formula  system  theory  remark  result
germanium sitting on gallium or indium sites where the In0.25Ga0.75As layer meets the underlying GaAs(001)  0.78×10¹⁴/cm²  r²SCAN  -  interface segregation energy with respect to a bulk-like site in GaAs -0.03 eV; interface segregation energy with respect to a bulk-like site in In0.25Ga0.75As 0.06 eV
hexagonal niobium nitride (10-10)/4H silicon carbide (10-10) interface  -  r2SCAN+rVV10  this method failed a lab check: work of separation  interfacial work of separation 1.79 J m-2
hexagonal tantalum disulfide (0001)/cubic strontium telluride (100) interface  -  r2SCAN+rVV10 with HSE06 band edges  this method failed a lab check: a barrier's change between two metals on one substrate  n-type barrier height 2.17 eV; p-type barrier height 0.03 eV
Ti3Ga on 6H-SiC(000-1)  -  r2SCAN with HSE06 band edges  this method failed its lab check  n-type barrier height 0.44 eV; p-type barrier height 2.47 eV
amorphous Be0.9Ti0.1O1.1/4H-SiC interface  -  r2SCAN with hybrid band edges  a learned potential made the glass  VBO (barrier for holes) 2.50 eV
Cmcm BaPd(010) on P63mc AlN(10-10)  -  r2SCAN+rVV10  this method failed a lab check: work of separation  interfacial work of separation 1.18 J m-2
tetragonal SrGa4(112)/orthorhombic barium titanate (100) interface  -  r2SCAN+rVV10  this method failed a lab check: work of separation  interfacial work of separation 1.09 J m-2
amorphous zirconia with a crystalline NbRe metal gate  -  r²SCAN  a learned potential made the glass  electrode work function (WF) after interface cleavage 4.499 eV; work of separation W_sep without relaxation 3.295 J m-2
Ti5Ge3 on Si(001)  -  r2SCAN with HSE06 band edges  -  n-type barrier height 0.33 eV; p-type barrier height 0.79 eV
Be5Au deposited on germanium(100)  -  r2SCAN with HSE06 band edges  this method failed its lab check  n-type barrier height 0.61 eV; p-type barrier height 0.04 eV
nickel diantimonide deposited on germanium(111)  -  r2SCAN with HSE06 band edges  this method failed its lab check  n-type barrier height 0.71 eV; p-type barrier height -0.05 eV
In0.5625Ga0.4375As0.5Sb0.5/AlAs0.0625Sb0.9375 on GaSb(001)  -  HSE06+SOC  -  conduction-band offset (AlAs0.0625Sb0.9375 minus In0.5625Ga0.4375As0.5Sb0.5) 0.998 eV; valence-band offset (In0.5625Ga0.4375As0.5Sb0.5 minus AlAs0.0625Sb0.9375) 0.210 eV; computed band gap E_g of In0.5625Ga0.4375As0.5Sb0.5 0.293 eV; computed band gap E_g of AlAs0.0625Sb0.9375 1.502 eV